Simulation summary

| formula | space group | theory | N(EF) including spin-orbit coupling [per eV per atom] |
|---|---|---|---|
| Ag5Te4Tl | Immm | r²SCAN+rVV10 | 0.31 |